DFT results

| Compound | System | Method | Remark | Gibbs energy change ΔG for forming the prereaction complex from the separated reactants at 25 °C [kJ mol⁻¹] | Free energy of the Si–O bond-forming transition state TS1 relative to the isolated reactants at 25 °C [kJ mol⁻¹] | Gibbs free energy at 25 °C of adduct intermediate Int1 referenced to the infinitely separated reactants [kJ mol⁻¹] | Free energy of the second transition state (3 hydrogen transfers) with respect to the isolated reactants at 25 °C [kJ mol⁻¹] | Gibbs free energy change from the separated reactants to the second intermediate, an adduct, at 25 °C [kJ mol⁻¹] | Free-energy change from the separated reactants to the third transition state at 25 °C (formation of the Si-O bond and transfer of 2 H) [kJ mol⁻¹] |
|---|---|---|---|---|---|---|---|---|---|
| Si–O bond cleavage in Si(NH$_2$)$_3$-OSiH$_3$ (silicon oxynitride cluster model) via acid hydrolysis with H$_3$O⁺ in water | 3 further explicit waters, etchant at 1 mol/L, associative path | ωB97M-V/SMD//B3LYP-D4 | this method missed its lab check | -17.9 | 1.1 | -24.4 | 3.0 | -78.4 | -11.1 |